First-principles data

crystal; system; theory; remark; nuclear stopping cross section (at 131 eV) [eV Å²]; nuclear stopping cross section (at 392 eV) [eV Å²]; nuclear stopping cross section (at 1307 eV) [eV Å²]; nuclear stopping cross section (at 3920 eV) [eV Å²]
two-atom system of uncharged Co and Ir in free space; lowest electronic state found, classical scattering, repulsive part of the potential, Co projectile on a stationary Ir target, lab-frame energy; scalar-relativistic r2SCAN; not checked against measurements; 190; 377; 740; 1250